- the reaction Al(hfac)(CH3)2* → Al(hfac)(CH3)* + CH3* on Al-terminated θ-CuAl2(001), hfac: hexafluoroacetylacetonate: rev-vdW-DF2 (remark: this method puts whole depositions too far uphill) reaction energy for separately adsorbed reactants and products -0.25 eV
- the gas-phase ion-pair formation e⁻ + MoOCl → MoCl⁺ + O⁻ + e⁻: r2SCAN-D4//ωB97X-D3(BJ) (remark: not checked against measurements) thermochemical threshold at 0 K 13.11 eV